First-principles data

A neutral iridium vacancy in IrRh in Pmmn, No. 59 (32-atom supercell, Ir-rich conditions) was studied in GGA-PBEsol, where its formation enthalpy equals 2.2 eV.